r2SCAN run on Co1 Si2 [Fm-3m], iron dopant on a cobalt site (remark: not checked against measurements) finished: formation energy relative to the most stable Fe site in the extreme Co-rich limit, where a native defect has zero formation energy = 0.73 eV, formation energy relative to the most stable Fe site in the extreme Si-rich limit, where a native defect has zero formation energy = 0.00 eV, E_f − E_f,min for Fe sites at mid-range chemical potentials = 0.26 eV
r2SCAN run on RuAl [Pm-3m], Fe on Al's site (remark: not checked against measurements) finished: formation energy relative to the most stable Fe site in the extreme Ru-rich limit, where a native defect has zero formation energy = 0.00 eV, formation energy relative to the most stable Fe site in the extreme Al-rich limit, where a native defect has zero formation energy = 0.81 eV, E_f − E_f,min for Fe sites at mid-range chemical potentials = 0.00 eV